First-principles data

Al2Cu3NiHf2 (P3m1, trigonal) was studied in r²SCAN, where its E_f equals -0.44 eV/atom.
Ir2RuY4 (R-3m, rhombohedral) was studied in PBEsol, where its E_f equals -0.60 eV/atom.
ordered Mo0.5W0.5Ni2Si3 (Pm, monoclinic) was studied in PBEsol, where its E_f equals -0.52 eV/atom.
Within LDA, a 2D sheet of Pt2TaSSe5 (Cm, monoclinic) (1 layer) (remark: doubtful: it includes the strain energy of another functional's geometry) is found to have an E_f of -0.38 eV/atom.
Within PBEsol, GaHgCdLiTe4 (I-4, tetragonal) is found to have an E_f of -0.43 eV/atom.
In7P2As2Sb3 (R3m, rhombohedral) was studied in r2SCAN+SOC, where its E_f equals -0.28 eV/atom.
Within r²SCAN, Rb2TeSeS4 (P1) is found to have an E_f of -0.62 eV/atom.
CoGa3Zr8 (P422, tetragonal) was studied in MACE-MPA-0 (machine-learned potential), where its E_f equals -0.40 eV/atom.